DFT results

The complex formed by copper at an interstitial site and magnesium at the hafnium position (Cu$_{i}$–Mg$_{Hf}$) in monoclinic hafnium dioxide (P2$_{1}$/c, No. 14) (charge +2, spin 1/2, about C1 symmetry, nucleus: O with 1 Cu at 1.81 Å, 2 Hf at 2.17 to 2.27 Å and 1 Mg at 2.23 Å, 2.71 Å from the atom with the most spin) was studied in HSE, where its net p spin on the atom (in its PAW sphere) equals 0.042 electrons.